Simulation summary

| Crystal | Space group | Method | Electron effective mass [electron masses] |
|---|---|---|---|
| hafnium germanate (HfGeO4) | P-421m | DFT (PBE) | 0.40 |